- 1T-hafnium(IV) sulfide in No. 164, Ru substitutional on Hf: DD-RSH-CAM d_min(Ru–S), q = -2 2.46 angstrom, Ru off-site displacement, q = -2 0.11 angstrom
- amorphous mixed oxide of indium, gallium and zinc in the atomic proportions 3:1:1, In atom (bonded to 6 O; 2.83 Å from the defect) at interstitial H (charge +1; as a hydroxyl; nearest metals In at 2.6 Å, In at 2.7 Å, In at 2.8 Å, Ga at 2.8 Å and In at 3.0 Å): r2SCAN (remark: such values missed their lab check, which had only other elements; a learned potential made the glass) ¹¹⁵In quadrupolar coupling constant C_Q -300 MHz, quadrupolar asymmetry 0.64
- germanium-doped ZrO2, monoclinic P21/c polymorph, 6.25% cation-site doping, on a (001) polar-phase template at -2% epitaxial strain, in its own energetically favored orientation, one Zr30Ge2O64 quasirandom configuration: r2SCAN (remark: not checked against measurements) energy referenced to the polar Pca21 film -39.9 meV per formula unit
- wurtzite CdS in P63mc, interstitial Cr: HSE06 (remark: a lower state may be missing; this method missed its lab check on levels) no-phonon line energy for hole trapping by the defect in charge state +1 1.23 eV, lattice reorganization energy λ (h⁺ capture, initial q = +1) 0.83 eV, average phonon energy for hole capture in charge state +1 22 meV, lower limit on the Huang–Rhys factor for hole capture by a center of charge +1 38.3, classical nonradiative hole-trapping barrier (defect charge +1 before capture) 0.05 eV
- otherwise H-terminated Si(110), reaction Al(CH3)3(g) → Al(CH3)2* + CH3* (dissociative adsorption) at two bonded surface atoms (bare Si and bare Si), 1.25 nm² surface cell: RPBE//r2SCAN+rVV10 (remark: not checked against measurements) ΔE_ads before reaction (negative if bound) -0.03 eV, overall reaction energy, from the separated reactants to the product -1.62 eV
- isolated neutral Al–Mn atom pair, pair energy minus the sum of the isolated-atom energies, lowest state found: scalar-relativistic MP2 (remark: not checked against measurements) potential energy of interaction with the atoms 0.15 Å apart 11078.1 eV, potential energy of interaction with the atoms 0.2 Å apart 6323.5 eV, potential energy of interaction with the atoms 0.25 Å apart 4013.3 eV, potential energy of interaction with the atoms 0.3 Å apart 2703.3 eV, potential energy of interaction with the atoms 0.35 Å apart 1824.9 eV, potential energy of interaction with the atoms 0.4 Å apart 1266.8 eV
- tetragonal (P42/nmc) Hf0.5Zr0.5O2 with Ti on 12.5% of the cation sites, stress-free, one quasi-random Hf14Zr14Ti4O64 cell: r2SCAN+rVV10 (remark: this method missed its lab check; the tetragonal cell is distorted, and is tetragonal only on average) one third of the trace of the static dielectric tensor at fixed strain 62.0, lowest principal static dielectric constant at constant strain 19.2, intermediate principal low-frequency dielectric constant at constant strain, ionic plus electronic 53.0, largest eigenvalue of the static dielectric tensor at fixed strain 114.0
- OH-terminated amorphous SiO2 (4.1 OH nm⁻²), etch step (*O)3SiF + H2(g) → (*O)2SiHF + *OH (H2 breaking the Si-O back bond), fourfold-coordinated Si, initially 1.58 Å from F and 1.60/1.61/1.63 Å from its O neighbors, 1.63 Å bond dissociates, 1.45 nm² simulation cell: r2SCAN+rVV10 (remark: one patch of a glass that a learned potential made; one site of one small amorphous model; the reference surface relaxed to a lower form; the surface is metastable, as it has a lower form) theoretical initial thin-slab band gap including surface states 6.22 eV, theoretical electronic band gap of the thin slab in the transition structure, with surface states included 6.03 eV, theoretical HOMO–LUMO gap of the thin slab with the reaction products adsorbed, including surface states 6.46 eV
- amorphous mixed oxide of indium, gallium and zinc in the atomic proportions 1:3:6, H atom (neighbours Ga at 1.57 Å (which has 3 O), Zn at 1.75 Å (4 O); nearest O at 2.31 and 2.47 Å) at an O vacancy holding one H (charge -1; as H on metal; the missing O was bonded to 1 Ga and 3 Zn; nearest metals Zn at 1.4 Å, Zn at 1.4 Å, Zn at 1.6 Å, Zn at 3.4 Å and Zn at 3.4 Å): HSE06 on r2SCAN geometries (remark: such values missed their lab check, which had only other elements; a learned potential made the glass; metals trap two of the electrons, and in HSE06 such forms are almost never as stable as charge +1) ²H quadrupolar coupling constant (C_Q) 0.098 MHz, quadrupolar asymmetry 0.16
- amorphous In-Ga-Zn oxide (In:Ga:Zn = 10:1:1), O atom (bonded to 3 In; 3.04 Å from the defect) at an O vacancy holding one H (charge -1; as H on metal; the missing O was bonded to 4 In; nearest metals In at 1.7 Å, In at 1.9 Å, In at 2.2 Å, In at 3.1 Å and In at 3.7 Å): LAK on r2SCAN geometries (remark: such values missed their lab check; a learned potential made the glass; it may ionize in a larger cell; metals trap two of the electrons, and in HSE06 such forms are almost never as stable as charge +1) ¹⁷O QCC (C_Q) -3.85 MHz
- an isolated pair of neutral C and S atoms, lowest electronic state found, relative to the separate atoms: scalar-relativistic LDA (remark: not checked against measurements) potential energy of interaction with the atoms 0.07 Å apart 12342.3 eV, potential energy of interaction with the atoms 0.1 Å apart 7310.6 eV, potential energy of interaction with the atoms 0.125 Å apart 5140.4 eV, potential energy of interaction with the atoms 0.2 Å apart 2309.8 eV, potential energy of interaction with the atoms 0.25 Å apart 1503.1 eV, potential energy of interaction with the atoms 0.3 Å apart 1011.0 eV
- magnesium- and zirconium-codoped wurtzite AlN, with 8.33% and 8.33% of cation sites occupied, respectively, stress-free, Al40Mg4Zr4N48 SQS supercell, one configuration, monodomain: r2SCAN+rVV10 (remark: not checked against measurements) stress-form piezoelectric constant (e33) 1.92 C/m², stress-form piezoelectric constant (e31) -0.67 C/m², stress-form piezoelectric constant (e15) -0.33 C/m², e31,f -1.40 C/m²
- amorphous InGaZnO4 with 6.9 OH per nm², surface Ga atom (bonded to 3 O, and to O of the adsorbate; 1.0 Å below the adsorbate-free surface's top heavy atom) beside adsorbed atomic O, coverage 0.86 per nm²: PBEsol ΔSCF on r2SCAN+rVV10 geometries (remark: its lab check passed, but had no case like this; one small patch, and a learned potential made the glass; the surface is metastable, as it has a lower form; its calibration, in a metal, may not carry over; a bond of the surface opens) Ga 2p3/2 core-electron binding energy (CEBE) from the adsorbate-free substrate's vacuum level on a scale anchored to one measured line 1121.91 eV
- bare Mo(110) versus amorphous Si3N4 with 4.3 NH2 and 4.3 NH per nm², initial uptake of bis(cyclopentadienyl)dihydridomolybdenum after the inhibitor (dimethylamino)trimethylsilane (100 Pa; a full layer wherever it stays), precursor at 10 Pa: transition-state theory on optB88-vdW//r2SCAN+rVV10 (no better than guessing on published processes) (remark: r2SCAN+rVV10 missed its lab check on sticking probabilities; first steps on ideal surfaces, not a film's selectivity; one patch of a glass that a learned potential made; the slab has a lower form; this approach missed its lab check on selectivity; uptake on Mo(110) is rough) log10 of the relative uptake rate on Mo(110) versus Si3N4 at 150 °C 13.1, log10 of the relative uptake rate on Mo(110) versus Si3N4 at 250 °C 10.7, log10 of the relative uptake rate on Mo(110) versus Si3N4 at 350 °C 9.1
- H2S adsorbed on hydroxylated monoclinic HfO2(-111), with 2.3 terminal OH and 2.3 bridging OH per nm², coverage 0.76 per nm², intact: r2SCAN+rVV10 adsorbate charge state from Bader charge analysis (net charge, electron gain negative) 0.02 e, ΔE_vac on adsorption -0.05 eV
- clean (0001)-oriented α-Al2O3 surface, C atom (in C2H3O2; bonded to 2 O and C) of reacted acetic acid (split into C2H3O2 (on Al) and H (on O)), adsorbate coverage of 0.73 per nm²: r2SCAN ΔSCF on r2SCAN+rVV10 geometries (remark: not checked against measurements; other products may be lower; less sure, as electrons probably drifted into a level that the hole pulls down) BE(C 1s) − BE(C 1s, C bonded to 2 O and C in AcOH gas) -1.24 eV, core-hole screening contribution to the C 1s binding energy shift with respect to C bound to 2 O and another C in gaseous AcOH -1.41 eV